Simulation summary

1. ordered GaSb₀.₅As₀.₅ in I4̄2d, no. 122: G0W0 with spin-orbit coupling computed band gap 0.93 eV [measured: GaSb0.5As0.5 (alloy, F-43m): band gap = 0.81 eV]
2. BaGe₂O₅ in C2/c, no. 15: HSE computed band gap 4.98 eV
3. forsterite (Mg₂O₄Si) in Pnma, no. 62: evGW0 computed band gap 8.75 eV [measured: band gap = 8.7 eV (forsterite, 300 K, normal-incidence specular reflectance)]
4. Ag₂O₃ in Fdd2, no. 43: HSE computed band gap 1.71 eV